Q: What does PBEsol+DMFT give for TiCo2As2 in P-3m1 (+1% uniaxial strain along [1-100])?
A: The largest lasting moment of a d shell in the paramagnet is 0.185 μB, the largest instantaneous moment of a d shell is 1.619 μB and the mass enhancement of the quasiparticles is 1.346.

Q: What does PBEsol+DMFT give for Hf2Pt2Co2ZnGa in P-4m2 (at 6 GPa)?
A: The largest lasting moment of a d shell in the paramagnet is 0.613 μB, the largest instantaneous moment of a d shell is 1.482 μB and the mass enhancement of the quasiparticles is 1.897.

Q: What does PBEsol+DMFT give for cubic Hf3VN in Pm-3m?
A: The largest lasting moment of a d shell in the paramagnet is 1.049 μB, the largest instantaneous moment of a d shell is 2.217 μB and the mass enhancement of the quasiparticles is 1.641.

Q: What does PBEsol+DMFT give for tetragonal CaMn2As2 in P4/nmm (remark: not the ground state)?
A: The largest lasting moment of a d shell in the paramagnet is 3.870 μB and the largest instantaneous moment of a d shell is 3.950 μB.

Q: What does PBEsol+DMFT give for monoclinic FePtNi4 in C2/m (shear strain of +5.4% between the [001] and [010] directions)?
A: The largest lasting moment of a d shell in the paramagnet is 2.592 μB and the largest instantaneous moment of a d shell is 2.805 μB.

Q: What does PBEsol+DMFT give for monoclinic HfNbCrN3 in C2/m (remark: not the ground state)?
A: The largest lasting moment of a d shell in the paramagnet is 2.932 μB and the largest instantaneous moment of a d shell is 3.220 μB.

Task: estimate the PBEsol+DMFT result for orthorhombic K2CuC2O6 in Fdd2.
Answer: largest lasting moment of a d shell in the paramagnet 0.839 μB and largest instantaneous moment of a d shell 0.929 μB

Q: What does PBEsol+DMFT give for Ti2FeCoSb2 in R3m?
A: The largest lasting moment of a d shell in the paramagnet is 0.942 μB, the largest instantaneous moment of a d shell is 1.857 μB and the mass enhancement of the quasiparticles is 1.838.

Task: estimate the PBEsol+DMFT result for rhombohedral Ca3NiMnO6 in R-3c (remark: not the ground state).
Answer: largest lasting moment of a d shell in the paramagnet 2.931 μB and largest instantaneous moment of a d shell 3.127 μB

Task: estimate the PBEsol+DMFT result for tetragonal V7Ru in I4/mmm (uniaxial strain ε = -1.5% along [001]).
Answer: largest lasting moment of a d shell in the paramagnet 0.321 μB, largest instantaneous moment of a d shell 1.908 μB and mass enhancement of the quasiparticles 1.276

Task: estimate the PBEsol+DMFT result for cubic NbMnFeGa in P-43m (same cell size and shape as VMnFeGa) (remark: doubtful: a control may not isolate what it is meant to, or may not be quite as described).
Answer: largest lasting moment of a d shell in the paramagnet 0.865 μB, largest instantaneous moment of a d shell 2.094 μB and mass enhancement of the quasiparticles 1.700

Q: What does PBEsol+DMFT give for rhombohedral V2Cr3Ru in R-3m (same cell size and shape as Ta2Cr3Ru)?
A: The largest lasting moment of a d shell in the paramagnet is 0.671 μB, the largest instantaneous moment of a d shell is 2.070 μB and the mass enhancement of the quasiparticles is 1.515.